DFT results

W(110) (bare) against a-Si₃N₄ terminated by NH₂ at 4.3 per nm² and NH at 4.3 per nm², initial uptake of Mo(CO)6 after the inhibitor iodoethane (100 Pa; a full layer wherever it stays), partial pressure of the precursor: 10 Pa
functional: transition-state theory on optB88-vdW//r2SCAN+rVV10 (no better than guessing on published processes)
remark: r2SCAN+rVV10 missed its lab check on sticking probabilities; first steps on ideal surfaces, not a film's selectivity; one patch of a glass that a learned potential made; the slab has a lower form; this approach missed its lab check on selectivity; uptake on W(110) is rough
log10 of the uptake rate on W(110) over that on Si3N4 (150 °C): 1.7
log10 of the uptake rate on W(110) over that on Si3N4 (250 °C): 0.2